DFT results

formula, symmetry, case, functional, remark, result
zircon-type LuO₄V, "I4₁/amd, #141", "H_O center, substituted fraction x = 1/24", DFT (r2SCAN), -, total spin magnetic moment of the cell 1 Bohr magnetons; maximum site-projected spin moment 0.690 Bohr magnetons
Y3Sc5N8, Pm, "neutral Sc vacancy (site 1 of 5), 32-atom cell, from the pure elements", AM05, doubtful: it includes the strain energy of another functional's geometry, defect formation energy 10.13 eV
AlAsGaSb, "Pmm2, #25", "(100)-oriented surface, 10.5 Å thick film", PET-OMAD-S (machine-learned potential), -, E_surf 0.60 J/m2
AsGaMg, "C2, #5", "(100)-oriented surface, 11.1 Å thick film", hybrid DFT (HSE06), -, E_surf 0.49 J/m2
Cu₂Se₂Sr, "P3̄m1, #164", "(112̄0)-oriented surface, 4.1 Å thick film", hybrid DFT (HSE06), -, calculated E_g^dir 2.119 eV
AlAs₂Hf₆, "P6̄2m, #189", "(101̄0)-oriented surface, 6.3 Å thick film", TM, doubtful: it includes the strain energy of another functional's geometry, E_surf 2.06 J/m2
Bi₅S₃SbTe₆, -, "Bi_S× center (site 2 of 3) in a sheet, periodic cell with 30 atoms", DFT (r2SCAN), "doubtful: the moment doesn't fit the electron count, so bands are partly filled on this k-mesh", total spin magnetic moment of the cell 0.611 Bohr magnetons; maximum site-projected spin moment 0.105 Bohr magnetons
Co₂Si₃TiZr₂, "Cmc2₁, #36", -, BEEF-vdW, doubtful: it includes the strain energy of another functional's geometry, ΔH_f -0.80 eV atom⁻¹
W2MoSi5C8, R3m, "Ge substituting for C (site 1 of 8), 4.17% Ge", DFT (r2SCAN), "doubtful: the cells may differ in a second way, such as a distortion that only some of them made, so their differences needn't come from the stated change", "near-Fermi-level density of states (DOS, window half-width ≈ 0.4 eV) 0.325 states/eV per atom"
LaPdSn₂, "Cmcm, #63", "(001)-oriented surface, 9.3 Å thick film", optB88-vdW, -, "near-Fermi-level density of states (DOS, window half-width ≈ 0.2 eV) 0.570 states/eV per atom"
Au₄GeSb₃, "Pm3̄m, #221", "Ge_Au× center (next to 6 Sb), periodic cell with 32 atoms", LDA (VWN), doubtful, "near-Fermi-level density of states (DOS, window half-width ≈ 0.4 eV) 0.477 states/eV per atom"
Sc2Au3In, P-3m1, "(10-10) surface, 8.2 Å film", DFT (PBEsol), -, "near-Fermi-level density of states (DOS, window half-width ≈ 0.2 eV) 0.625 states/eV per atom"
FeC₆N₆H₈O₂, "C2/m, #12", -, r²SCAN+rVV10, -, lattice parameter along the a axis 11.93 angstrom; unit-cell edge length b 7.385 angstrom; unit cell dimension c 6.341 angstrom
I₆LaRbTl₂, "R3, #146", "Pb_Tl center (site 1 of 2), substituted fraction x = 1/6", rMS-RPBEl, doubtful: it includes the strain energy of another functional's geometry, substitutional energy 1.95 eV
Rh3Cu, P-6m2, "(11-20) surface, 6.7 Å film", DFT (PBEsol), -, "near-Fermi-level density of states (DOS, window half-width ≈ 0.2 eV) 1.770 states/eV per atom"
RhV, "P4/mmm, #123", -, r²SCAN+rVV10, -, "near-Fermi-level density of states (DOS, window half-width ≈ 0.2 eV) 1.015 states/eV per atom; average Fermi velocity 4.659 10⁵ m/s"